DFT results

Calculations on a rock-salt PuTe(110) slab (6.5 Å film) with r2SCAN yield a WF of 2.8 eV.
With r2SCAN, we obtain for the (11-20) surface of Ba2PtAl2 (R-3m) (6.4 Å film) a WF of 2.5 eV.
With PBEsol, we obtain for a MgHfPtZn(110) slab (F-43m) (6.8 Å film) a WF of 4.1 eV.
With HSE06, we obtain for the (11-20) surface of Ti4InSiC2 (P-6m2) (6.1 Å film) a WF of 3.2 eV.
Calculations on a HfMoAs(10-10) slab (P-62m) (12.2 Å film) with HSE06 yield a WF of 3.8 eV.
With LDA, we obtain for a NaFe2Sb2(100) slab (I4/mmm) (3.5 Å film) a WF of 4.3 eV.
Calculations on a NbRhCuIn(110) slab (F-43m) (8.9 Å film) with PBEsol yield a WF of 4.4 eV.
Calculations on an Ag2CuSn(100) slab (Pmmn) (4.6 Å film) with r2SCAN yield a WF of 4.5 eV.